According to r²SCAN, the (110) surface plane of CuZnBi (F-43m, cubic) (10.9 Å film) has a surface energy of 0.57 J/m2.
At the GGA-PBEsol level, the (100) surface plane of ZrTiN (Pmn21, orthorhombic) (6.3 Å film) shows a surface energy of 2.51 J/m2.
At the r²SCAN level, the (10-10) surface plane of Sc3RhAl3Si2 (P-62m, hexagonal) (5.7 Å film) shows a surface energy of 1.60 J/m2.
At the vdW-DF3-opt1 level, the (110) surface of MgZr (P4/nmm) (10.8 Å film) (remark: doubtful: it includes the strain energy of another functional's geometry) shows a surface energy of 1.42 J/m2.
At the HSE level, the (11-20) surface plane of NiAg2Cu4 (R3m, rhombohedral) (6.6 Å film) (remark: doubtful: it includes the strain energy of another functional's geometry) shows a surface energy of 0.84 J/m2.
At the r2SCAN+rVV10 level, the (100) surface of YNi2B2C (I4/mmm) (5.3 Å film) (remark: doubtful: it includes the strain energy of another functional's geometry) shows a surface energy of 2.60 J/m2.
According to HSE, the (110) surface of Hf2ZrTaSi2 (Fmm2) (6.7 Å film) (remark: doubtful: it includes the strain energy of another functional's geometry) has a surface energy of 2.54 J/m2.
At the GGA-PBEsol level, the (100) surface of Sc2CoAl4Ge2 (I4/mmm) (8.0 Å film) shows a surface energy of 1.59 J/m2.